Simulation summary

rutile VO2 (space group P42/mnm) by GGA-PBE (remark: doubtful) => density of states within about 0.2 eV of the Fermi energy 0.875 states/eV per atom
LiCo₂GaO₄ (space group C2/m) by GGA-PBE (remark: doubtful) => density of states within about 0.2 eV of the Fermi energy 0.080 states/eV per atom
Hf₂TiN₃ (space group Immm), (001) plane strained biaxially by +1.6% by GGA-PBEsol => density of states within about 0.2 eV of the Fermi energy 0.388 states/eV per atom
ZnSnN2 (space group Ima2) by DFT-LDA (remark: doubtful) => density of states within about 0.2 eV of the Fermi energy 0.042 states/eV per atom
NbZr2O6 (space group I4/mmm) by GGA-PBEsol => density of states within about 0.2 eV of the Fermi energy 0.512 states/eV per atom
Th₃Ge₂ (space group P4/mbm) by rev-vdW-DF2 => density of states within about 0.2 eV of the Fermi energy 0.899 states/eV per atom
TiSe₂ (titanium diselenide), two-dimensional structure by r2SCAN+rVV10 => density of states within about 0.2 eV of the Fermi energy 0.248 states/eV per atom
B2 YAu, using the YZn cell parameters by GGA-PBEsol => density of states within about 0.2 eV of the Fermi energy 0.611 states/eV per atom, Fermi-surface average of vF 6.053 10⁵ m/s, GH 37.72 GPa, E_VRH 101.2 GPa, elastic stiffness constant C11 149.9 GPa, elastic stiffness constant C12 85.31 GPa
Si2GeC (space group P-4m2) by GGA-PBEsol => density of states within about 0.2 eV of the Fermi energy 0.218 states/eV per atom, Fermi-surface average of vF 5.236 10⁵ m/s
NaNiSe₂ (space group C2/c) by WC => density of states within about 0.2 eV of the Fermi energy 0.670 states/eV per atom
IrCo₂Ni (space group R3̄m) by GGA-PBE (remark: not the ground state; doubtful) => density of states within about 0.2 eV of the Fermi energy 1.433 states/eV per atom
LaNiAl₂ (space group Cmmm) by vdW-DF-cx => density of states within about 0.2 eV of the Fermi energy 0.780 states/eV per atom